| formula | symmetry | method | result | lab value |
|---|---|---|---|---|
| CuPdSe$_2$Cl | Pnma, no. 62 | hybrid DFT (HSE06) | calculated band gap 1.32 eV | - |
| MgAl$_2$S$_4$ | Imma, no. 74 | DFT-PBEsol | density 2.66 g/cm³; energy above competing phases 43 meV/atom | - |
| InSb2O6 | P-31m | r2SCAN+rVV10 | spin polarisation of the current, negative for the minority spin 0.00 %; root-mean-square Fermi velocity 6.11 10⁵ m/s; lowest plasma frequency of any direction 2.08 eV; resistivity times mean free path 32.3 10⁻¹⁶ Ω m²; resistivity times mean free path, along the best axis 26.4 10⁻¹⁶ Ω m²; resistivity times mean free path, along the worst axis 58.1 10⁻¹⁶ Ω m² | - |
| Ta3C2S2 | R-3m | vdW-DF3-opt2 | formation energy -0.88 eV per atom | - |
| Cu$_4$Ge$_9$O$_{20}$ | I4$_1$/a, no. 88 | r2SCAN+U | density 5.25 g/cm³; energy above competing phases 107 meV/atom | - |
| Ge$_3$P$_5$(10$\bar{1}$) surface | C2/m, no. 12 | DFT (r2SCAN) | surface energy 0.30 J/m² | - |
| TaNbO$_5$ | P$\bar{1}$, no. 2 | DFT (r2SCAN) | calculated band gap 3.30 eV | - |
| β-Cu$_3$Sb | - | DFT (r2SCAN) | formation energy 0.21 eV per atom | Cu3Sb (phase not stated): formation enthalpy -2.5 kcal/mol, or -0.0271 eV/atom (298 K) |
| NdCr$_{19}$O$_{48}$ | R3, no. 146 | r2SCAN+U | volume 15.6 Å³ per atom | - |
| CuRe$_2$O$_6$ | Immm, no. 71 | DFT (r2SCAN) | least plasma energy over polarisations 2.63 eV; ratio of the second-greatest to the greatest of the three principal plasma energies 0.46; share of sunlight that a flat surface absorbs 42 %; transmittance of daylight through a film 10 nm thick 64 %; plasmonic quality −ε1/ε2 at 633 nm 1.04; reflectance at 633 nm 59 % | - |
| ZnGeF$_6$ | R$\bar{3}$, no. 148 | hybrid DFT (HSE06) | calculated least direct gap 7.27 eV; calculated band gap with spin-orbit coupling 7.22 eV | - |
| YRuO$_4$ | P2$_1$/c, no. 14 | DFT (r2SCAN) | formation energy -2.30 eV per atom | - |